Simulation summary

| Crystal | System | Theory | Remark | log10 of the W(110)/Si3N4 uptake rate ratio at 250 °C | log10 of the W(110)/Si3N4 uptake rate ratio at 400 °C | log10 of the W(110)/Si3N4 uptake rate ratio at 550 °C |
|---|---|---|---|---|---|---|
| bare W(110) against amorphous Si3N4 having 4.3 NH2 and 4.3 NH sites per nm² | initial uptake of Si2Cl6 with no inhibitor, precursor pressure at the surface 10 Pa | transition-state theory on rev-vdW-DF2//r2SCAN+rVV10 (no better than guessing on published processes) | this method missed its lab check on sticking probabilities; first steps on ideal surfaces, not a film's selectivity; one patch of a glass that a learned potential made; the slab has a lower form; this approach missed its lab check on selectivity | 2.0 | 2.1 | 2.1 |